Calculated properties

When NiSi4Ti(11-20) surface (R-3m, no. 166) (5.5 Å thick) is calculated with vdW-DF-cx, the density of states within about 0.2 eV of the Fermi energy is 0.578 states/eV per atom.
When NiSi(001) surface (Pmmn, no. 59) (18.7 Å thick) is calculated with DFT (PBEsol), the density of states within about 0.2 eV of the Fermi energy is 0.355 states/eV per atom.
We ran WC on Au2Pd(001) surface (I4/mmm, no. 139) (12.1 Å thick) (remark: doubtful: the k-mesh, or the interpolation on it, may be too coarse) and found that its density of states within about 0.2 eV of the Fermi energy is 0.420 states/eV per atom.
When GeO4V(010) surface (Cmmm, no. 65) (12.9 Å thick) is calculated with DFT (PBE), the density of states within about 0.2 eV of the Fermi energy is 0.342 states/eV per atom, the electron spin polarization in an energy window around E_F is 96.14 % and the largest on-site spin moment is 1.105 μB.
When IrRu2NiGe2 (P-4m2) is calculated with DFT (PBEsol), the density of states within about 0.2 eV of the Fermi energy is 1.285 states/eV per atom.
We ran DFT (PBE) on Ge2NiPd (P21/m, no. 11) and found that its density of states within about 0.2 eV of the Fermi energy is 0.350 states/eV per atom.
We ran optB88-vdW on ZrSnSe4 (P2/m) and found that its density of states within about 0.2 eV of the Fermi energy is 0.242 states/eV per atom.
We ran DFT (PBEsol) on ordered Ta0.2Nb0.8N(001) surface (I4/m, no. 87) (8.7 Å thick) (remark: doubtful) and found that its density of states within about 0.2 eV of the Fermi energy is 0.493 states/eV per atom.